With PBEsol ΔSCF on r2SCAN+rVV10 geometries, we obtain for a surface In atom (bonded to 5 O; 1.5 Å below the adsorbate-free surface's top heavy atom) beside the adsorbed product of the step O-ZnEt* + H2O → O-Zn(OH)* + C2H6 (earlier: ZnEt2 binds at O-H and loses Et as C2H6) on hydroxylated (111)-oriented slab of bixbyite In2O3 with 3.4 bridged OH groups per nm² (adsorbate coverage of 0.56 per nm²) (remark: its lab check passed, but had no case like this; the product may have lower forms) a ΔEB(In 3d5/2) relative to the substrate line of 0.50 eV. With HSE06 ΔSCF on r2SCAN+rVV10 geometries, we obtain for an In atom (in C2H6InO; bonded to O and C, and to 2 O of the surface) of the adsorbed product of the step O-InEt2* + H2O → O-InEt(OH)* + C2H6 (earlier: InEt3 binds at O-H and loses Et as C2H6) on hydroxyl-terminated wurtzite ZnO(0001) with bridging OH at a surface density of 5.6 nm⁻² (adsorbate coverage of 0.92 per nm²) (remark: not checked against measurements; the slab has an unscreened polarization field; the product may have lower forms) a core-level In 3d5/2 binding-energy shift (relative to In bonded to 3 C in gaseous InEt3) of -2.34 eV. Calculations on an In atom (in CH3In; bonded to C, and to 2 Ti of the surface) of the adsorbed product of the step InMe2* → InMe* + Me* (earlier: InMe3 dissociates at its bond to Me) on clean TiN(100) slab (adsorbate coverage of 0.86 per nm²) with PBEsol ΔSCF on r2SCAN+rVV10 geometries (remark: not checked against measurements; the program warned about the relaxation's electronic state; the product may have lower forms) yield a work-function-corrected In 3d5/2 core-level shift relative to In bonded to 3 C in gaseous InMe3 (adsorbate-free surface Φ added) of -3.12 eV. With r2SCAN ΔSCF on r2SCAN+rVV10 geometries, we obtain for an In atom (bonded to 2 C and Cl, and to O of the surface) of intact adsorbed InMe2Cl on α-cristobalite SiO2(101) with 4.9 single silanols per nm² (coverage 0.61 per nm²) (remark: not checked against measurements) a core-level In 3d5/2 binding-energy shift (relative to In bonded to 2 C and Cl in gaseous InMe2Cl) of -0.84 eV, an initial-state part of the In 3d5/2 shift (relative to In bonded to 2 C and Cl in gaseous InMe2Cl) of -0.14 eV and a final-state (screening) part of the In 3d5/2 shift (relative to In bonded to 2 C and Cl in gaseous InMe2Cl) of -0.70 eV. With HSE06 ΔSCF on r2SCAN+rVV10 geometries, we obtain for an In atom (bonded to 3 Cl, and to O of the surface) of intact adsorbed InCl3 on Si(100)-(2×1), with one OH and one H on each dimer, and every OH on the same side of the row (coverage 0.85 per nm²) (remark: not checked against measurements; the surface is metastable, as it has a lower form; less sure, as electrons probably drifted into a level that the hole pulls down) a ΔBE(In 3d5/2) vs. gas-phase InCl3 (reference In bonded to 3 Cl) of -2.81 eV. Calculations on an In atom (in C2H6In; bonded to 2 C, and to 4 W of the surface) of the adsorbed product of the step InMe3 → InMe2* + Me* on pristine W(110) (adsorbate coverage of 0.88 per nm²) with r2SCAN ΔSCF on r2SCAN+rVV10 geometries (remark: not checked against measurements; the product may have lower forms) yield a work-function-corrected In 3d5/2 core-level shift relative to In bonded to 3 C in gaseous InMe3 (adsorbate-free surface Φ added) of -2.15 eV, an initial-state part of the In 3d5/2 shift (relative to In bonded to 3 C in gaseous InMe3, after adding the adsorbate-free surface's work function) of 0.89 eV and a final-state (screening) part of the In 3d5/2 shift (relative to In bonded to 3 C in gaseous InMe3, after adding the adsorbate-free surface's work function) of -3.04 eV.